First-principles data

Task: estimate the PBEsol on HSE06 geometries result for Si_i in 3C-CSi (3C polytype, charge +1, spin 1/2, about Cs symmetry, nucleus: C with 4 Si at 1.75 to 1.93 Å, 1.75 Å from the atom with the most spin) (remark: this charge is never the stable one; the state is in doubt).
Answer: carbon-13 contact hyperfine coupling 8.18 MHz, dipolar part of the ¹³C hyperfine interaction, (A∥ − A_iso)/2 2.29 MHz and site spin magnetisation (Voronoi-cell integration) 0.023 electrons